Tl5BiF8 in R-3m | DFT (r2SCAN) | electron occupation of the 6p subshell per bismuth atom: 1.0 | occupied Bi 6p band centre relative to the VBM: -4.29 eV | electron occupation of the 2p subshell per fluorine atom: 5.6 | occupied F 2p band centre relative to the VBM: -2.89 eV
RhMnNbTi in P4mm | DFT (r2SCAN) | electron occupation of the 3d subshell per titanium atom: 2.9 | barycentre of the filled part of the Ti 3d band referenced to the Fermi energy: -2.26 eV | electron occupation of the 4d subshell per niobium atom: 4.3 | barycentre of the filled part of the Nb 4d band referenced to the Fermi energy: -2.23 eV | electron occupation of the 3d subshell per manganese atom: 5.7 | barycentre of the filled part of the Mn 3d band referenced to the Fermi energy: -2.54 eV
InAl4S7 in Pmn21 | r²SCAN shifted to the HSE06 gap | refractive index along the a axis at 589 nm: 2.40 | n_b(589 nm): 2.27 | c-axis refractive index at 589 nm: 2.49
AuMnY2C in P4/mmm | r²SCAN with spin–orbit coupling | MCA constant: -2.77 MJ/m³ | magnetocrystalline anisotropy energy: -1.7 meV per magnetic atom
NpTeCl in Pmmn | hybrid DFT (HSE06) | calculated minimum direct band gap: 2.17 eV
Pu3NpK4O8 in R-3m | hybrid DFT (HSE06) | calculated band gap E_g: 1.95 eV
In2Au6La in Immm | DFT (r2SCAN) | unscreened Drude plasma frequency ħω_p: 4.33 eV | minimum Drude plasma frequency over polarization directions: 4.11 eV | lowest volume plasmon energy E_p: 10.22 eV | plasmonic quality factor −ε_1/ε_2 at 633 nm: 0.50 | solar absorptivity of the opaque material: 32 % | T_lum (film thickness 10 nm): 25 %
PaS2Cl in Cmcm | r²SCAN+rVV10 | CBM effective mass: 6.80 m_e
C9H14AgN3O5 in P-1 | r²SCAN+rVV10 | d_NN(Ag–N): 2.14 Å
Ti6C4As in Cmcm | DFT (r2SCAN) | partial DOS of Ti 3d states at E_F per eV and Ti atom: 0.36 | partial DOS of C 2p states at E_F per eV and C atom: 0.036 | partial DOS of As 4s states at E_F per eV and As atom: 0.001 | partial DOS of As 4p states at E_F per eV and As atom: 0.027
Al2Sr2BaP4 in C2/m | hybrid DFT (HSE06) | calculated band gap E_g: 0.99 eV
Co2CrTi3P6O24 in R3 | hybrid DFT (HSE06) | calculated band gap E_g: 1.46 eV
Sr5Ti2N6 in C2/c | DFT (r2SCAN) | elastic stiffness constant C44: 33.9 GPa | elastic stiffness constant C55: 30.4 GPa | elastic stiffness constant C66: 26.9 GPa | elastic stiffness constant C15: 4.7 GPa | elastic stiffness constant C25: 4.1 GPa | elastic stiffness constant C35: -14.7 GPa
Al4Rh2LaSr in Amm2 | DFT (r2SCAN) | ε″ (interband, 0.5 eV): 86 | ε″ (interband, 0.75 eV): 45 | ε″ (interband, 1 eV): 32 | ε″ (interband, 1.25 eV): 23 | ε″ (interband, 1.5 eV): 17 | ε″ (interband, 2 eV): 11
K2Na2Sm4Ta2O13 in C2/c | DFT (r2SCAN) | electron occupation of the 2p subshell per oxygen atom: 5.0 | occupied O 2p band centre relative to the VBM: -1.75 eV
NbZrN2 in Pbcm | DFT (r2SCAN) | reflection dip wavelength λ_dip: 670 nm | reflectance at the dip: 32 %
W3MoTe2Se2S4 in P3m1 | r²SCAN+rVV10 | interband absorption onset energy: 0.99 eV | solar absorptivity of the opaque material: 61 % | T_lum (film thickness 10 nm): 33 % | width of the hyperbolic frequency range: 0.00 eV | mean imaginary part of the interband dielectric function from 800 to 2500 nm: 1.3
NaAtO3 in Pnma | DFT (r2SCAN) | energy above the convex hull: 0.0 meV/atom | density: 6.60 g/cm^3 | formation energy with SOC: -0.823 eV atom⁻¹
Mo3ThK2O12 in C2/c | DFT (r2SCAN) | elastic shear modulus: 22.5 GPa | tensile modulus: 56.6 GPa | Poisson's ratio ν: 0.26 | density: 4.72 g/cm^3 | bulk modulus under hydrostatic loading: 38.1 GPa | A^U: 0.48; vs expt.: density 4.75 g/cm³ (monoclinically distorted scheelite, from lattice constants, X-ray)
Ti8IrAl2 in Immm | DFT (r2SCAN) | mean Bader atomic volume of titanium: 13.6 Å³ | mean Bader atomic volume of iridium: 29.3 Å³ | mean Bader atomic volume of aluminum: 23.5 Å³
UTlO3F in P21/m | r²SCAN shifted to the HSE06 gap | absorption threshold for vertical transitions at α = 1 μm⁻¹: 3.67 eV | calculated optical absorption onset relative to E_g: 0.04 eV | absorption threshold for vertical transitions at α = 10 μm⁻¹: 4.12 eV | α_dir(589 nm): 0.00 per μm | ideal PCE at 0.5 μm absorber thickness (direct transitions only): 0.6 %
Au5Ag4Pt2 in C2/m | DFT (r2SCAN) | mean net atomic charge of Pt from Bader analysis: -0.16 e | mean net atomic charge of Ag from Bader analysis: 0.23 e | mean net atomic charge of Au from Bader analysis: -0.12 e
half-Heusler titanium nickel stannide | DFT (r2SCAN) | electron density-of-states effective mass: 2.1 m_e | electron effective density of states (Nc) at 300 K: 7.8e+19 per cm³ | energy of the next conduction band above the lowest one: 0.68 eV | hole effective mass: 1.3 m_e | valence-band density-of-states effective mass: 4.5 m_e | effective density of states for holes at T = 300 K: 2.4e+20 per cm³
In7Au4Sr3 in C2/m | DFT (r2SCAN) | mean net atomic charge of Sr from Bader analysis: 1.40 e | mean net atomic charge of Au from Bader analysis: -1.23 e | mean net atomic charge of In from Bader analysis: 0.10 e